slab model of the orthorhombic Pca21 Hf0.5Zr0.5O2 (001) surface (free-standing, 6 cation layers), polar axis c, Hf and Zr in alternate planes, 1×2 cell, with 2 × (OH⁻ added on the positive face and H⁺ added on the negative face), doped with 1 La for Hf and 1 F for O per 53 Å² cell, dopants in the middle layers by r2SCAN+rVV10 (remark: not checked against measurements; includes a lasting rearrangement of the host; includes a rearrangement of a face) -> La solution energy with hexagonal La2O3 and HF as sources and monoclinic HfO2 and H2O as sinks -0.823 eV per La
freestanding (101)-oriented tetragonal HfO2 (P42/nmc) thin film with a thickness of 6 cation layers, indexed on a 3.6 × 3.6 × 5.2 Å cell, with 2 H2O taken up on each face, doped with 1 La for Hf and 1 interstitial H per 45 Å² cell, dopants in the middle layers by PBEsol on r2SCAN+rVV10 geometries (remark: not checked against measurements) -> solution energy with chemical potentials set by H2O, hexagonal La2O3 and monoclinic HfO2 -0.030 eV per La